First-principles data

Within r2SCAN+D4, Ti5Se8 in C2/m, #12 is found to have a ρ of 5.38 g/cc, an E_hull (compound itself excluded from the hull) of -9 meV per atom and a DOS at the Fermi level of 0.41 per eV per atom.
Within r2SCAN+rVV10, Cs3Tl5 in R3m is found to have a ρ of 7.37 g/cc, an E_hull (compound itself excluded from the hull) of 88 meV per atom, an E_coh of 1.88 eV per atom and a DOS at the Fermi level of 0.48 per eV per atom.
Within DFT (PBEsol), LiMg2Ga2 in R-3m, #166 is found to have a ρ of 3.55 g/cc and a DOS at the Fermi level of 0.41 per eV per atom.
Within r2SCAN meta-GGA, ReOs in Pmma, #51 is found to have a ρ of 21.82 g/cc, an E_hull (compound itself excluded from the hull) of -16 meV per atom, an E_coh of 7.93 eV per atom and a DOS at the Fermi level of 0.65 per eV per atom.
Within r2SCAN+D4, YPtAs in P6_3/mmc, #194 is found to have a ρ of 9.94 g/cc, an E_hull (compound itself excluded from the hull) of -26 meV per atom and a DOS at the Fermi level of 0.23 per eV per atom.
chromium orthovanadate in Cmmm, #65 was studied in r2SCAN+U, where its ρ equals 4.78 g/cc, its E_hull (compound itself excluded from the hull) equals 83 meV per atom and its DOS at the Fermi level equals 0.27 per eV per atom.
calcium zirconium borate in R-3, #148 was studied in r2SCAN meta-GGA, where its ρ equals 3.64 g/cc, its E_hull (compound itself excluded from the hull) equals 9 meV per atom and its E_coh equals 6.89 eV per atom.
Within r2SCAN meta-GGA, CuBeAl in Imma, #74 is found to have a ρ of 4.86 g/cc, an E_hull (compound itself excluded from the hull) of 30 meV per atom, an E_coh of 3.91 eV per atom and a DOS at the Fermi level of 0.22 per eV per atom.
KPb2Ta3O10 in P4/mmm, #123 was studied in r2SCAN meta-GGA, where its ρ equals 8.12 g/cc, its E_hull (compound itself excluded from the hull) equals 60 meV per atom and its E_coh equals 6.27 eV per atom.
KSCl5 in P1, #1 was studied in r2SCAN meta-GGA, where its ρ equals 2.05 g/cc and its E_coh equals 2.25 eV per atom.
Within r2SCAN+rVV10, BiPaO4 in R-3m, #166 is found to have a ρ of 10.19 g/cc, an E_hull (compound itself excluded from the hull) of -73 meV per atom and an E_coh of 6.33 eV per atom.
theophrastite (nickel(II) hydroxide) was studied in r2SCAN meta-GGA, where its ρ equals 4.01 g/cc, its E_hull (compound itself excluded from the hull) equals 5 meV per atom and its E_coh equals 4.10 eV per atom. In the lab, it shows a density of 3.94 g/cm³ (X-ray).
Within r2SCAN meta-GGA, Mg3Al2B2 in P-6m2, #187 is found to have a ρ of 2.33 g/cc, an E_coh of 3.56 eV per atom and a DOS at the Fermi level of 0.31 per eV per atom.
BaCd4As3 in R-3m, #166 was studied in r2SCAN meta-GGA, where its ρ equals 6.34 g/cc, its E_hull (compound itself excluded from the hull) equals 73 meV per atom, its E_coh equals 2.35 eV per atom and its DOS at the Fermi level equals 0.20 per eV per atom.
Within r2SCAN+rVV10, BST50 in Amm2, #38 is found to have a ρ of 5.62 g/cc, an E_hull (compound itself excluded from the hull) of 2 meV per atom and an E_coh of 6.62 eV per atom.
silver perrhenate in Imma, #74 was studied in r2SCAN meta-GGA, where its ρ equals 4.90 g/cc and its E_coh equals 4.99 eV per atom. Experiment gives AgReO4 (I41/a) a density of 6.933 g/cm³.
BaI3Br3 in Fmm2, #42 was studied in r2SCAN+rVV10, where its ρ equals 4.40 g/cc and its E_coh equals 2.59 eV per atom.
Within r2SCAN+rVV10, NaTlIn2Se4 in I422 is found to have a ρ of 6.05 g/cc, an E_hull (compound itself excluded from the hull) of 28 meV per atom and an E_coh of 3.26 eV per atom.
Within r2SCAN meta-GGA, KBCH6 in R3m is found to have a ρ of 1.06 g/cc and an E_coh of 3.52 eV per atom.
Within r2SCAN+D4, ScHO in F-43m is found to have a ρ of 3.54 g/cc and an E_hull (compound itself excluded from the hull) of 29 meV per atom.
SnSbTe2Cl in R3m, #160 was studied in r2SCAN+rVV10, where its ρ equals 5.55 g/cc, its E_hull (compound itself excluded from the hull) equals 44 meV per atom and its E_coh equals 2.96 eV per atom.
Y2NH2 in P-3m1 was studied in DFT (PBE), where its ρ equals 5.04 g/cc, its E_hull (compound itself excluded from the hull) equals 6 meV per atom, its E_coh equals 4.74 eV per atom and its DOS at the Fermi level equals 0.32 per eV per atom.
CaMg3B4 in P-6m2 was studied in DFT (PBEsol), where its ρ equals 2.40 g/cc and its DOS at the Fermi level equals 0.32 per eV per atom.
Within r2SCAN meta-GGA, Lu2BN2 in Cmcm, #63 is found to have a ρ of 10.88 g/cc, an E_hull (compound itself excluded from the hull) of 24 meV per atom, an E_coh of 6.58 eV per atom and a DOS at the Fermi level of 0.12 per eV per atom.